r2SCAN run on CdHgZn3S5 (space group Imm2) finished: lowest optical phonon frequency at Γ (imaginary shown as negative) = 27.04 1/cm, mean phonon thermal conductivity κ_ph at a temperature of 300 K = 2.963 W m-1 K-1, directionally averaged lattice thermal conductivity at 300 K without isotope scattering = 3.062 W m-1 K-1
PET-OMAD-S (machine-learned potential) run on orthorhombic Al3 Ca2 (space group Fdd2) finished: lowest optical phonon frequency at Γ (imaginary shown as negative) = 107.7 1/cm
PBEsol run on monoclinic Br1 N3 Sr1 (space group P21/m) finished: lowest optical phonon frequency at Γ (imaginary shown as negative) = 76.49 1/cm, direction-averaged optical dielectric constant = 3.546, directionally averaged long-wavelength refractive index = 1.883
r2SCAN run on rhombohedral Al2 Hf1 Mg1 O6 (space group R3) finished: lowest optical phonon frequency at Γ (imaginary shown as negative) = 200.4 1/cm
vdW-DF2 run on Cr3MnSn2 (space group P4mm) finished: lowest optical phonon frequency at Γ (imaginary shown as negative) = 82.91 1/cm
r2SCAN run on tetragonal As1 La2 O2 Sb1 Zn2 (space group P4mm) finished: lowest optical phonon frequency at Γ (imaginary shown as negative) = 57.69 1/cm, mean phonon thermal conductivity κ_ph at a temperature of 300 K = 4.521 W m-1 K-1, κ_lat ⊥ c at 300 K = 5.665 W m-1 K-1, lattice thermal conductivity κ_L along c at 300 K = 2.233 W m-1 K-1, directionally averaged lattice thermal conductivity at 300 K without isotope scattering = 4.546 W m-1 K-1
r2SCAN run on Mg4Zn4S7Se (space group P3m1) finished: lowest optical phonon frequency at Γ (imaginary shown as negative) = 27.71 1/cm, direction-averaged optical dielectric constant = 4.623, directionally averaged long-wavelength refractive index = 2.150, optical birefringence (extraordinary minus ordinary) = -0.023
PBEsol run on orthorhombic As1 Nb1 P2 Ta2 (space group Amm2) finished: lowest optical phonon frequency at Γ (imaginary shown as negative) = 133.4 1/cm
PBEsol run on Zr2ZnGa3 (space group R-3m) finished: lowest optical phonon frequency at Γ (imaginary shown as negative) = 83.72 1/cm, 300 K lattice-scattering resistivity in the basal plane = 30.95 μΩ-cm, phonon-limited resistivity along the c axis at 300 K = 35.22 μΩ-cm, electron-phonon coupling constant λ = 0.166, 300 K electron mean free path = 7.408 nm
r²SCAN+D3(BJ) run on trigonal Hf3 Se2 Te4 (space group P-3m1) finished: lowest optical phonon frequency at Γ (imaginary shown as negative) = 17.39 1/cm
PBEsol run on hexagonal Al1 C2 S1 Ti4 (space group P-6m2) finished: lowest optical phonon frequency at Γ (imaginary shown as negative) = 129.5 1/cm, 300 K lattice-scattering resistivity in the basal plane = 14.85 μΩ-cm, phonon-limited resistivity along the c axis at 300 K = 31.57 μΩ-cm, electron-phonon coupling constant λ = 0.137, 300 K electron mean free path = 14.58 nm
PBEsol run on rhombohedral In5 P4 Sb1 (space group R3m) finished: lowest optical phonon frequency at Γ (imaginary shown as negative) = 28.18 1/cm
PET-OMAD-S (machine-learned potential) run on InBiO4 (space group P2/c), +1.5% biaxial strain in the (001) plane finished: lowest optical phonon frequency at Γ (imaginary shown as negative) = 101.7 1/cm
PBEsol run on tetragonal Al1 As1 Ru1 (space group P4/nmm) finished: lowest optical phonon frequency at Γ (imaginary shown as negative) = 93.15 1/cm, 300 K lattice-scattering resistivity in the basal plane = 58.49 μΩ-cm, phonon-limited resistivity along the c axis at 300 K = 23.12 μΩ-cm, electron-phonon coupling constant λ = 0.276, 300 K electron mean free path = 8.826 nm
r2SCAN run on orthorhombic Ca2 Cu1 Ga1 Rh1 (space group Imm2), at 0.5 GPa finished: lowest optical phonon frequency at Γ (imaginary shown as negative) = 104.1 1/cm
HSE06 run on monoclinic Be1 Br1 Cl3 Cu2 (space group Cm), (010)-plane biaxial strain: -2.4%, cell clamped out of plane finished: lowest optical phonon frequency at Γ (imaginary shown as negative) = 51.10 1/cm